Simulation summary

Si at the fcc Cu Σ7(111) twist grain boundary, on the Cu site under the strongest compression, 1 solute/1.16 nm² by r²SCAN (remark: this method missed its lab check) => energy of the segregated solute minus that of the solute on a substitutional site in bulk Cu -0.01 eV